Calculated properties

## tetragonal Co₃Ga₂ (space group P4/mmm)
the RPA on formation and cohesion (on r2SCAN's orbitals) results
remark: from ferromagnetic hcp Co
random-phase-approximation (RPA) formation energy: -0.164 eV/atom

## orthorhombic TiNb₁₂Al₃ (space group Pmmm)
the RPA on formation and cohesion (on r2SCAN's orbitals) results
remark: from hcp Ti
random-phase-approximation (RPA) formation energy: -0.16 eV/atom

## orthorhombic Ti₃SnO₈ (space group Cmmm)
the RPA on formation and cohesion (on r2SCAN's orbitals) results
remark: from hcp Ti and white Sn
random-phase-approximation (RPA) formation energy: -2.86 eV/atom

## orthorhombic TaVNi (space group Amm2)
the RPA on formation and cohesion (on r2SCAN's orbitals) results
random-phase-approximation (RPA) formation energy: -0.184 eV/atom

## Zr3Al3C5 (space group P63/mmc)
the RPA on formation and cohesion (on r2SCAN's orbitals) results
remark: from hcp Zr
random-phase-approximation (RPA) formation energy: -0.729 eV/atom

## monoclinic C₆H₁₄N₄ (space group P2₁/c)
the RPA on formation and cohesion (on r2SCAN's orbitals) results
random-phase-approximation (RPA) formation energy: -0.11 eV/atom
RPA cohesive energy: 4.04 eV/atom

## rhombohedral La₂MgGeO₆ (space group R3̄)
the RPA on formation and cohesion (on r2SCAN's orbitals) results
random-phase-approximation (RPA) formation energy: -3.13 eV/atom

## rock-salt CaO (space group Fm-3m)
the RPA on formation and cohesion (on r2SCAN's orbitals) results
random-phase-approximation (RPA) formation energy: -3.24 eV/atom
RPA cohesive energy: 5.24 eV/atom
experiment: formation enthalpy -635.1 kJ/mol (cubic, 298 K), cohesive energy 254 kcal/mol, or 5.51 eV per atom